Calculated properties

| Crystal | Space group | Case | Theory | Remark | Result |
|---|---|---|---|---|---|
| Cr2PCl | P4mm | - | LDA | doubtful: the cell isn't fully relaxed | magnetic moment per atom 0.00 μB per atom |
| L10 NiFe | - | Cmmm starting structure | WC | doubtful: it includes the strain energy of another functional's geometry | E − E(P4/mmm) 0.54 meV per atom |
| Pt6GeSi2 | P31m | - | PBEsol | - | lattice parameter a 6.602 Å |
| PtIrSi | Pm | - | PBEsol | - | average distance from the Ir site to its first coordination shell 2.613 Å |
| Ga2AlP2As | P3m1 | - | r2SCAN+D4 | - | hole effective mass (harmonic mean over directions) 0.224 m_e |
| CoCu3 | Cmmm | +3% axial strain in the [100] direction | PBE | - | density of states N(E) averaged over approximately E_F ± 0.2 eV 0.683 states/eV per atom; average Fermi velocity 3.386 10⁵ m/s; spin polarization P close to the Fermi level -50.53 %; maximum local spin moment 1.347 μ_B |
| LaY4N5 | R-3m | - | LDA | - | average volume per atom 14.7 A^3/atom |
| RuNi3Si4 | Pm | - | r2SCAN | - | density of states N(E) averaged over approximately E_F ± 0.2 eV 0.198 states/eV per atom |
| trigonal Te | P3221 | - | revPBE | doubtful: the differences between the cells may be largely numerical noise or rounding | wavenumber of the lowest-lying optical phonon at the Brillouin zone centre (negative if imaginary) 82.08 cm-1 |
| ordered In0.5Ga0.5As | R-3m | - | PBE | - | formation energy -0.03 eV atom⁻¹ |
| Cd6S5Se | P-4m2 | - | PBEsol | without LO-TO splitting | maximum zone-center phonon frequency (no LO-TO splitting) 285 cm-1 |
| InGaAlP3 | P3m1 | under biaxial strain of +3% in the (0001) plane, other dimensions fixed | PBEsol | - | strain energy per atom 21.44 meV per atom; mean in-plane normal stress in the tension-positive convention 4.968 GPa |